Calculated properties

formula & system & theory & remark & enthalpy change from the free reactants at 298 K [kJ mol⁻¹] \\
\hline
reactant adduct in the vapor-phase ligand-exchange step RuF5 + SiH(CH3)3 → RuHF4 + SiF(CH3)3 & quartet state & ωB97M-V//ωB97X-D3(BJ) & not checked against measurements & -121.0 \\
gas-phase Rh(acac)(CO)···H2S adduct preceding oxidative addition to RhH(acac)(SH)(CO) & singlet; acac: acetylacetonate & PBE0-D3(BJ)//ωB97X-D3(BJ) & not checked against measurements & -142.0 \\
encounter complex in the gas-phase protolytic reaction of Ta(CH3O)2I3 with CH3OH yielding Ta(CH3O)3I2 and HI & singlet spin state & r²SCAN-D4//ωB97X-D3(BJ) & not checked against measurements & -65.5 \\
the reactant complex of the gas-phase ligand exchange ZrHF3 + AlH3 → ZrH2F2 + AlH2F & singlet & r²SCAN-D4//ωB97X-D3(BJ) & not checked against measurements & -151.4 \\